Calculated properties

Compound	Symmetry	System	Method	Remark	Result
InGa4Al3N8	Cm, monoclinic	B_Al (site 3 of 3), 1-in-9 replacement	HSE06 hybrid DFT	doubtful: the cell isn't fully relaxed	substitution energy 2.5 eV
IrCo8(001) slab	I4/mmm, tetragonal	3.5 Å thick film	DFT (PBEsol)	-	magnetic moment 1.7 μB/atom
NiSi	-	(001)-oriented slab, thickness t ≈ 8 Å	HSE06 hybrid DFT	-	work function 4.3 eV
CrAsSe	Pca21, orthorhombic	Se_Cr[0], supercell size: 24 atoms	PBEsol+DMFT	-	largest lasting moment of a d shell in the paramagnet 3.309 μB; largest instantaneous moment of a d shell 3.526 μB
Sc3ZrPd2(110) slab	P4/mmm, tetragonal	9.3 Å thick film	r2SCAN meta-GGA	-	surface energy 1.3 J/m2
Co2Au10In3Sn	Cm, monoclinic	-	DFT (PBEsol)	-	theoretical band gap 0.0 eV
BiO2(110) slab	C2/c, monoclinic	5.9 Å thick film	r2SCAN meta-GGA	-	mean distance to the nearest neighbour 2.108 Å; distance between the film's outermost nuclei 5.292 Å; shortest distance between two atoms 2.063 Å
Pt4S4Se3Te	Pm	neutral S-on-Pt antisite (site 2 of 4), 24-atom cell, from the pure elements	MACE-MPA-0 (machine-learned potential)	doubtful: it includes the strain energy of another functional's geometry	formation energy 2.5 eV
InAl5P6	C222, orthorhombic	Si_P (next to 3 Al and 1 In), 1-in-12 replacement	LAK	doubtful: it includes the strain energy of another functional's geometry	substitution energy 2.8 eV
L12 Fe3Ga	Pm-3m	(311) surface, 4.3 Å film	HSE06 hybrid DFT	-	density of states within about 0.2 eV of the Fermi level 0.274 states/eV per atom; spin polarisation near the Fermi level -21.05 %; largest spin moment on one atom 3.183 μB
skutterudite IrAs3	-	Ni_Ir, 1-in-8 replacement	r2SCAN meta-GGA	-	lattice constant a 8.501 Å; mean distance from the doped site to its 6 nearest neighbours 2.409 Å; change in volume per atom -0.445 %
MnRuNiGa	F-43m, cubic	Mn_Ga[0], 32-atom host supercell, chemical potentials taken from the elemental phases	DFT (PBEsol)	-	formation energy 1.4 eV